r²SCAN+rVV10 predicts that PbMgSn2Cl8 (P2/m, #10) has a density-of-states mass of conduction electrons of 2.6 mₑ, a 300 K effective density of conduction-band states NC of 1e+20 per cm³, an energy distance from the lowest conduction band to the next of 0.07 eV, an effective mass of a hole (m*h) of 1.0 mₑ, a DOS effective mass m*_DOS (holes) of 1.4 mₑ and a NV (300 K) of 4.1e+19 per cm³.
r²SCAN+rVV10 predicts that Cs6CdBr8 (Fm-3m) has a density-of-states mass of conduction electrons of 0.53 mₑ, a 300 K effective density of conduction-band states NC of 9.8e+18 per cm³, an energy distance from the lowest conduction band to the next of 1.64 eV, an effective mass of a hole (m*h) of 13 mₑ, a DOS effective mass m*_DOS (holes) of 24 mₑ and a NV (300 K) of 3e+21 per cm³.
r²SCAN gives BaLa2CdO5 (I4/mcm, #140) a density-of-states mass of conduction electrons of 1.1 mₑ, a 300 K effective density of conduction-band states NC of 2.8e+19 per cm³, an energy distance from the lowest conduction band to the next of 0.53 eV, an effective mass of a hole (m*h) of 1.7 mₑ, a DOS effective mass m*_DOS (holes) of 3.1 mₑ and a NV (300 K) of 1.4e+20 per cm³.
r²SCAN+rVV10 predicts that Cs2OsCl6 (I4/mmm) has a density-of-states mass of conduction electrons of 8.2 mₑ, a 300 K effective density of conduction-band states NC of 5.9e+20 per cm³, a spacing of the two lowest conduction bands in the spin channel of the CBM of 0.00 eV, an effective mass of a hole (m*h) of 9.8 mₑ, a DOS effective mass m*_DOS (holes) of 3.9 mₑ and a NV (300 K) of 1.9e+20 per cm³.
r²SCAN+rVV10 predicts that KEuI3 (Cmcm, #63) has a density-of-states mass of conduction electrons of 0.48 mₑ, a 300 K effective density of conduction-band states NC of 8.4e+18 per cm³, a spacing of the two lowest conduction bands in the spin channel of the CBM of 0.06 eV, an E_CBM(opposite spin) − E_CBM of 0.49 eV, an effective mass of a hole (m*h) of 35 mₑ and a DOS effective mass m*_DOS (holes) of 22 mₑ.
r²SCAN+rVV10 gives Na3SnCl6 (R3, #146) a density-of-states mass of conduction electrons of 5.6 mₑ, a 300 K effective density of conduction-band states NC of 3.3e+20 per cm³, a spacing of the two lowest conduction bands in the spin channel of the CBM of 3.60 eV, an effective mass of a hole (m*h) of 30 mₑ, a DOS effective mass m*_DOS (holes) of 19 mₑ and a NV (300 K) of 2.2e+21 per cm³.
r²SCAN+rVV10 gives Sr4SiAs4 (P4_2/nmc, #137) a density-of-states mass of conduction electrons of 1.1 mₑ, a 300 K effective density of conduction-band states NC of 2.9e+19 per cm³, an energy distance from the lowest conduction band to the next of 0.35 eV, an effective mass of a hole (m*h) of 1.1 mₑ, a DOS effective mass m*_DOS (holes) of 2.5 mₑ and a NV (300 K) of 9.6e+19 per cm³.
r²SCAN+U gives CrVO4-type TiPO4 (Cmcm, #63) a density-of-states mass of conduction electrons of 4.3 mₑ, a 300 K effective density of conduction-band states NC of 2.2e+20 per cm³, a spacing of the two lowest conduction bands in the spin channel of the CBM of 0.19 eV, an effective mass of a hole (m*h) of 4.7 mₑ, a DOS effective mass m*_DOS (holes) of 9.4 mₑ and a NV (300 K) of 7.3e+20 per cm³.
r²SCAN gives Li2GeWO6 (R3) a density-of-states mass of conduction electrons of 1.6 mₑ, a 300 K effective density of conduction-band states NC of 5.1e+19 per cm³, an energy distance from the lowest conduction band to the next of 1.17 eV, an effective mass of a hole (m*h) of 3.5 mₑ, a DOS effective mass m*_DOS (holes) of 9.3 mₑ and a NV (300 K) of 7.2e+20 per cm³.
r²SCAN+U+rVV10 gives NaTl2MnCl6 (I4/m, #87) a density-of-states mass of conduction electrons of 3.2 mₑ, a 300 K effective density of conduction-band states NC of 1.4e+20 per cm³, a spacing of the two lowest conduction bands in the spin channel of the CBM of 3.46 eV, an E_CBM(opposite spin) − E_CBM of 2.45 eV, an effective mass of a hole (m*h) of 2.6 mₑ and a DOS effective mass m*_DOS (holes) of 2.3 mₑ.
r²SCAN gives YCmV2O8 (I-4m2, #119) a density-of-states mass of conduction electrons of 0.71 mₑ, a 300 K effective density of conduction-band states NC of 1.5e+19 per cm³, a spacing of the two lowest conduction bands in the spin channel of the CBM of 0.59 eV, an E_CBM(opposite spin) − E_CBM of 0.10 eV, an effective mass of a hole (m*h) of 12 mₑ and a DOS effective mass m*_DOS (holes) of 15 mₑ.
r²SCAN gives Y2Be2GeO7 (P-42_1m, #113) a density-of-states mass of conduction electrons of 0.55 mₑ, a 300 K effective density of conduction-band states NC of 1e+19 per cm³, an energy distance from the lowest conduction band to the next of 0.68 eV, an effective mass of a hole (m*h) of 5.5 mₑ, a DOS effective mass m*_DOS (holes) of 11 mₑ and a NV (300 K) of 9e+20 per cm³.